{"compound": "pristine Si(001)(2×1)", "system": "band of the wag of SiH2 bonded to C and Ge (mixed with the rock of CH3 bonded to Si; one mode per cell) at the reacting site after the step SiH3CH3(g) → SiH2CH3* + H* (at neighbouring atoms of two dimers in one row (bare Ge and bare Ge)), simulation cell of 2.4 nm²", "method": "rev-vdW-DF2", "remark": "not checked against measurements; the product may have lower forms", "out-of-plane IR intensity per cell [km/mol]": 6.0}